Calculated properties

Compound	System	Method	Remark	Bader charge of the reacting Si atom at the transition state [e]	Bader charge of the reacting O atom at the transition state [e]	Bader charge of the reacting F atom at the transition state [e]	Bader charge of the reacting H atom at the transition state [e]
α-cristobalite SiO2(101) surface with 4.9 single silanols/nm²	etch step (*O)3Si(CH3) + HF(g) → (*O)2SiF(CH3) + *OH (HF breaking the Si-O back bond), 1.63 nm² cell	r2SCAN+rVV10	charges from the smooth valence density	3.12	-1.55	-0.82	0.70